DFT results

When CaB2S4 (space group Pbcn) (at 300 K) is calculated with DFT (r2SCAN), the cutoff frequency for 50% of the phonon heat transport is 142 1/cm.

When thallous phosphate (Tl₃PO₄) (space group P6₃, no. 173) (at T = 300 K) is calculated with DFT (r2SCAN), the cutoff frequency for 90% of the phonon heat transport is 65 1/cm.

We ran DFT (r2SCAN) on huntite (CaMg₃(CO₃)₄) (at T = 300 K) and found that its cutoff frequency for 50% of the phonon heat transport is 102 1/cm and its cutoff frequency for 90% of the phonon heat transport is 235 1/cm.

When GeO2 (space group I-4m2) (at 300 K) is calculated with DFT (r2SCAN), the cutoff frequency for 50% of the phonon heat transport is 59 1/cm and the cutoff frequency for 90% of the phonon heat transport is 156 1/cm.

When CaHf₄(PO₄)₆ (space group R3̄, no. 148) (at T = 300 K) is calculated with DFT (r2SCAN), the cutoff frequency for 50% of the phonon heat transport is 49 1/cm and the cutoff frequency for 90% of the phonon heat transport is 156 1/cm.

We ran DFT (r2SCAN) on BaP2O6 (space group P21/c) (at 600 K) and found that its cutoff frequency for 90% of the phonon heat transport is 887 1/cm.

We ran DFT (r2SCAN) on La₂CrO₆ (space group C2/c, no. 15) (at T = 300 K) and found that its cutoff frequency for 50% of the phonon heat transport is 66 1/cm.

When Zn₄P₆N₁₂Te (space group I4̄3m, no. 217) (at T = 300 K) is calculated with DFT (r2SCAN), the cutoff frequency for 50% of the phonon heat transport is 54 1/cm and the cutoff frequency for 90% of the phonon heat transport is 234 1/cm.